Computed values

Compound & Space group & System & Method & Remark & Result \\
\hline
ScRhZn₄ & F-43m & - & DFT-PBEsol & - & theoretical maximum gap around the Fermi energy 0.456 eV; theoretical E_LUMO − E_HOMO 0.456 eV \\
InAl₄BAs₆ & P3m1 & point defect Zn(In), 1 in 4 & PBE0-1/3 & doubtful & theoretical maximum gap around the Fermi energy 0.359 eV \\
Mg₅Cd₃S₈ & P-4 & - & DFT-r2SCAN & - & theoretical maximum gap around the Fermi energy 2.995 eV; theoretical E_LUMO − E_HOMO 2.995 eV \\
orthorhombic YAlO₃ & - & - & HSE12 & - & theoretical maximum gap around the Fermi energy 7.896 eV; theoretical E_LUMO − E_HOMO 7.896 eV \\